DFT results

[DD-r²SCAN] monoclinic HfO₂ [P2₁/c], N–H defect pair (Nᵢ–Hᵢ), net spin 1 μB at charge +1 and 0 μB at charge 0, in a metastable form at charge 0 (remark: one charge is never the lowest (negative U); such values missed their lab check): relaxation energy in charge state +1, from the equilibrium geometry of charge state 0 = 1.47 eV, Huang-Rhys parameter for charge state +1, from the relaxed geometry of charge state 0 = 38, effective mode energy in charge state +1, one-dimensional +1/0 configuration coordinate = 35 meV, relaxation energy in charge state 0, from the equilibrium geometry of charge state +1 = 1.57 eV, Huang-Rhys parameter for charge state 0, from the relaxed geometry of charge state +1 = 39, effective mode energy in charge state 0, one-dimensional +1/0 configuration coordinate = 37 meV